Computed values

Task: estimate the r²SCAN result for the Σ7 (41-50)[0001] symmetric tilt grain boundary in hcp Zr (remark: not checked against measurements).
Answer: bulk work of separation W_sep for the same planes as the GB 3.72 J/m^2

Q: What does r²SCAN give for the Σ43 (556)[1-10] symmetric tilt grain boundary in bcc Ta (remark: not checked against measurements)?
A: The bulk work of separation W_sep for the same planes as the GB is 5.94 J/m^2.

Q: What does r²SCAN give for the Σ43 (335)[1-10] symmetric tilt grain boundary in diamond-cubic Ge (remark: not checked against measurements)?
A: The bulk work of separation W_sep for the same planes as the GB is 2.37 J/m^2.